formula; symmetry; case; method; remark; result
orthorhombic Y₆Rh₅Pd; Cmmm; (010) facet, 7.2 Å slab; PBEsol; -; calculated energy band gap 0.0 eV
ScPtGa; Pnma; Zr substituting for Sc, 1 in 8; PBEsol; -; substitutional energy 0.4 eV
HfNb6Mo2; C2/m; (100) surface, 9.8 Å film; r²SCAN+SOC; doubtful: it includes the strain energy of another functional's geometry; specific surface energy 2.9 J/m2
La2AuCu; Pmn21; (100) surface, 9.3 Å film; PBEsol; -; work function Φ 3.2 eV
bct indium; -; substitutional Pt, site fraction 1/32; PBEsol; -; density of states N(E) averaged over approximately EF ± 0.4 eV 0.444 states/eV per atom
μ-W₆Fe₇; -; (101̄1) facet, 8.0 Å slab; PBEsol; -; "average nearest-neighbour interatomic distance 2.437 Å; vertical distance between the film's topmost and bottommost nuclei 7.433 Å; shortest interatomic distance 2.293 Å"
In4PAsSb2; Amm2; -; r2SCAN; -; bulk elastic modulus 51 GPa
orthorhombic AlGeTe₃; Cmc2₁; two-dimensional crystal, 1-layer-thick film; LDA; -; work function Φ 5.1 eV